Simulation summary

- SrMo3O6(PO4)2 (space group P21/m), at 300 K: r2SCAN+U v_median of heat carriers along the axis of largest κ 2.0 km/s, median lifetime of the phonons responsible for heat conduction along the easiest heat-flow direction 4.0 ps
- SrSO4 (space group P6422), at 300 K: r²SCAN v_median of heat carriers along the axis of largest κ 2.3 km/s
- YCu3(OH)6Cl3 (space group P-3m1), 300 K: r²SCAN v_median of heat carriers along the axis of largest κ 2.3 km/s, median lifetime of the phonons responsible for heat conduction along the easiest heat-flow direction 3.6 ps
- KBeP3O9 (space group P212121), 300 K: r²SCAN median speed of heat-carrying phonons 1.9 km/s